At the HSE level, the boron-phosphorus pair (B(C)–P(C)) in 4H-SiC (in its lowest form at each charge) (remark: its two charges lie on unlike sites or axes; not checked against measurements) shows an ε(+1/0) − E_VBM at ΔV/V = -1.5% (hydrostatic) of 0.530 eV, an ε(+1/0) − E_VBM at ΔV/V = +1.5% (hydrostatic) of 0.495 eV, a Fermi level above EV at which the stable charge state changes between +1 and 0, with -2% biaxial strain in the (001) plane of 0.607 eV, a Fermi level above EV at which the stable charge state changes between +1 and 0, with +2% biaxial strain in the (001) plane of 0.282 eV, an ε(+1/0) − E_VBM for the lowest-energy orientation under [100] uniaxial stress at -1% strain of 0.555 eV and an ε(+1/0) − E_VBM for the lowest-energy orientation under [100] uniaxial stress at +1% strain of 0.487 eV.

According to HSE, an aluminum-vacancy complex (Al(C)–Vac(C)) in cubic diamond (C) (in its lowest form at each charge) has an ε(-1/-2) − E_VBM at ΔV/V = -1.5% (hydrostatic) of 2.879 eV, an ε(-1/-2) − E_VBM at ΔV/V = +1.5% (hydrostatic) of 2.860 eV, an Ev-referenced -1/-2 charge-state transition energy at -2% biaxial strain in the (001) plane, most favourable orientation of 2.653 eV, an Ev-referenced -1/-2 charge-state transition energy at +2% biaxial strain in the (001) plane, most favourable orientation of 2.528 eV, an ε(-1/-2) − E_VBM for the lowest-energy orientation under [110] uniaxial stress at -1% strain of 2.809 eV and an ε(-1/-2) − E_VBM for the lowest-energy orientation under [110] uniaxial stress at +1% strain of 2.754 eV.

At the HSE level, Cr on Ga's site in InGaZnO4 (P2/m) (with its cations ordered, in its lowest form at each charge) (remark: the supercell may bias an open shell's anisotropy; not checked against measurements) shows an ε(+1/0) − E_VBM at ΔV/V = -1.5% (hydrostatic) of 2.013 eV, an ε(+1/0) − E_VBM at ΔV/V = +1.5% (hydrostatic) of 2.013 eV, a Fermi level above EV at which the stable charge state changes between +1 and 0, with -2% biaxial strain in the (001) plane of 2.224 eV, a Fermi level above EV at which the stable charge state changes between +1 and 0, with +2% biaxial strain in the (001) plane of 1.839 eV, a defect level E(+1/0) − Ev, uniaxially stressed along [100] to -1% strain of 2.005 eV and a defect level E(+1/0) − Ev, uniaxially stressed along [100] to +1% strain of 2.025 eV.

According to HSE, a hydrogen interstitial (H(i)) in ZnTe (in its lowest form at each charge) (remark: not checked against measurements) has an ε(+1/-1) − E_VBM at ΔV/V = -1.5% (hydrostatic) of 1.144 eV, an ε(+1/-1) − E_VBM at ΔV/V = +1.5% (hydrostatic) of 1.208 eV, an Ev-referenced +1/-1 charge-state transition energy at +2% biaxial strain in the (001) plane, most favourable orientation of 1.120 eV, an ε(+1/-1) − E_VBM for the lowest-energy orientation under [110] uniaxial stress at -1% strain of 1.116 eV and an ε(+1/-1) − E_VBM for the lowest-energy orientation under [110] uniaxial stress at +1% strain of 1.165 eV.

At the HSE level, the oxygen-vacancy pair (O(N)–Vac(Al)) in AlN (in its lowest form at each charge) (remark: not checked against measurements) shows an ε(-1/-2) − E_VBM at ΔV/V = -1.5% (hydrostatic) of 2.421 eV, an ε(-1/-2) − E_VBM at ΔV/V = +1.5% (hydrostatic) of 2.391 eV, a Fermi level above EV at which the stable charge state changes between -1 and -2, with -2% biaxial strain in the (001) plane of 2.697 eV, a Fermi level above EV at which the stable charge state changes between -1 and -2, with +2% biaxial strain in the (001) plane of 2.099 eV, an ε(-1/-2) − E_VBM for the lowest-energy orientation under [100] uniaxial stress at -1% strain of 2.482 eV and an ε(-1/-2) − E_VBM for the lowest-energy orientation under [100] uniaxial stress at +1% strain of 2.361 eV.

At the HSE level, a chromium-for-gallium substitution (Cr(Ga)) in β-Ga2O3 (in its lowest form at each charge) (remark: the supercell may bias an open shell's anisotropy; not checked against measurements) shows an ε(+1/0) − E_VBM at ΔV/V = -1.5% (hydrostatic) of 1.243 eV, an ε(+1/0) − E_VBM at ΔV/V = +1.5% (hydrostatic) of 1.161 eV, a Fermi level above EV at which the stable charge state changes between +1 and 0, with -2% biaxial strain in the (001) plane of 1.300 eV, a Fermi level above EV at which the stable charge state changes between +1 and 0, with +2% biaxial strain in the (001) plane of 1.010 eV, a defect level E(+1/0) − Ev, uniaxially stressed along [100] to -1% strain of 1.225 eV and a defect level E(+1/0) − Ev, uniaxially stressed along [100] to +1% strain of 1.177 eV.

According to HSE, a cobalt substitutional (Co(Ge)) in Ge (in its lowest form at each charge) has an ε(-1/-2) − E_VBM at ΔV/V = -1.5% (hydrostatic) of 0.293 eV, an ε(-1/-2) − E_VBM at ΔV/V = +1.5% (hydrostatic) of 0.261 eV, an Ev-referenced -1/-2 charge-state transition energy at -2% biaxial strain in the (001) plane, most favourable orientation of 0.296 eV, an Ev-referenced -1/-2 charge-state transition energy at +2% biaxial strain in the (001) plane, most favourable orientation of 0.185 eV and an ε(-1/-2) − E_VBM for the lowest-energy orientation under [110] uniaxial stress at +1% strain of 0.253 eV.

According to HSE, an arsenic interstitial (As(i)) in Si (in its lowest form at each charge) has an ε(0/-1) − E_VBM at ΔV/V = -1.5% (hydrostatic) of 0.767 eV, an ε(0/-1) − E_VBM at ΔV/V = +1.5% (hydrostatic) of 0.792 eV, an Ev-referenced 0/-1 charge-state transition energy at +2% biaxial strain in the (001) plane, most favourable orientation of 0.624 eV, an ε(0/-1) − E_VBM for the lowest-energy orientation under [110] uniaxial stress at -1% strain of 0.705 eV and an ε(0/-1) − E_VBM for the lowest-energy orientation under [110] uniaxial stress at +1% strain of 0.757 eV.

At the HSE level, Cd on Si's site in alpha-quartz SiO2 (P3221) (in its lowest form at each charge) (remark: the supercell may bias an open shell's anisotropy; not checked against measurements) shows an ε(-1/-2) − E_VBM at ΔV/V = -1.5% (hydrostatic) of 3.132 eV, an ε(-1/-2) − E_VBM at ΔV/V = +1.5% (hydrostatic) of 3.149 eV, a Fermi level above EV at which the stable charge state changes between -1 and -2, with -2% biaxial strain in the (001) plane of 3.114 eV, an ε(-1/-2) − E_VBM for the lowest-energy orientation under [100] uniaxial stress at -1% strain of 3.143 eV and an ε(-1/-2) − E_VBM for the lowest-energy orientation under [100] uniaxial stress at +1% strain of 3.136 eV.

At the HSE level, a copper-for-hafnium substitution (Cu(Hf)) in baddeleyite-type HfO2 (in its lowest form at each charge) (remark: the supercell may bias an open shell's anisotropy; not checked against measurements) shows an ε(-2/-3) − E_VBM at ΔV/V = -1.5% (hydrostatic) of 4.447 eV, an ε(-2/-3) − E_VBM at ΔV/V = +1.5% (hydrostatic) of 4.222 eV, a Fermi level above EV at which the stable charge state changes between -2 and -3, with -2% biaxial strain in the (001) plane of 4.532 eV, a Fermi level above EV at which the stable charge state changes between -2 and -3, with +2% biaxial strain in the (001) plane of 4.104 eV, a defect level E(-2/-3) − Ev, uniaxially stressed along [100] to -1% strain of 4.414 eV and a defect level E(-2/-3) − Ev, uniaxially stressed along [100] to +1% strain of 4.242 eV.

At the HSE level, a cadmium-for-aluminum substitution (Cd(Al)) in α-Al2O3 (in its lowest form at each charge) (remark: the supercell may bias an open shell's anisotropy; not checked against measurements) shows an ε(0/-1) − E_VBM at ΔV/V = -1.5% (hydrostatic) of 1.340 eV, an ε(0/-1) − E_VBM at ΔV/V = +1.5% (hydrostatic) of 1.275 eV, a Fermi level above EV at which the stable charge state changes between 0 and -1, with -2% biaxial strain in the (001) plane of 1.381 eV, a Fermi level above EV at which the stable charge state changes between 0 and -1, with +2% biaxial strain in the (001) plane of 1.044 eV, an ε(0/-1) − E_VBM for the lowest-energy orientation under [100] uniaxial stress at -1% strain of 1.342 eV and an ε(0/-1) − E_VBM for the lowest-energy orientation under [100] uniaxial stress at +1% strain of 1.283 eV.

At the HSE level, a vacancy of O in rutile SnO2 (P42/mnm) (in its lowest form at each charge) (remark: the supercell may bias an open shell's anisotropy; not checked against measurements) shows an ε(+2/+1) − E_VBM at ΔV/V = -1.5% (hydrostatic) of 2.427 eV, an ε(+2/+1) − E_VBM at ΔV/V = +1.5% (hydrostatic) of 2.415 eV, a Fermi level above EV at which the stable charge state changes between +2 and +1, with +2% biaxial strain in the (001) plane of 2.340 eV, a defect level E(+2/+1) − Ev, uniaxially stressed along [100] to -1% strain of 2.436 eV and a defect level E(+2/+1) − Ev, uniaxially stressed along [100] to +1% strain of 2.416 eV.